| Formula | Space group | Functional | Result |
|---|---|---|---|
| K₃MgNp₂O₉ | P3m1 | r2SCAN+U | magnetic moment per atom 0.0 μ_B/atom |
| CsRb2PaO4 | C2/m | r2SCAN shifted to the HSE06 gap | 589 nm refractive index along an indicatrix axis inclined at 28° to a 1.77; refractive index for 589 nm light polarised parallel to the b-axis 1.86; refractive index at 589 nm at 39° to the c axis 1.90 |